DFT results

According to PBEsol, polar o-phase HfO₂ with Zr replacing 50% of the cations plane by plane, in adjacent cation planes normal to its a axis (σ = 0, Hf₁₆Zr₁₆O₆₄ cell, uniform +P → tetragonal → −P switching) (remark: the same calculation in r2SCAN+rVV10 missed its lab check; real films switch at far lower fields) has an Ec,int from the path's maximum slope, forward direction of 14.1 MV/cm and a backward intrinsic coercive field (maximum-slope estimate from the switching path) of 14.2 MV/cm.